Computed values

Formula  Case  Functional  Average length of the bonds formed by Si within a ferroelectric domain [angstrom]  lav(Si), domain wall [angstrom]  Average bond distance around Si in the transition state of domain-wall migration [angstrom]
180° ferroelectric domain wall lying in the (10-10) plane of wurtzite SiC  zigzag 180° wall with IDB* atomic structure, -2% biaxial strain ⊥ Ps  r2SCAN+rVV10  1.862  1.852  1.841